Computed values

Li₄ZnN₆H₁₂ [C222₁] | r²SCAN | highest polar LO phonon frequency: 3508 1/cm
ZnK₄As₂ [R3̄m] | r²SCAN and r²SCAN+rVV10 | highest polar LO phonon frequency: 346 1/cm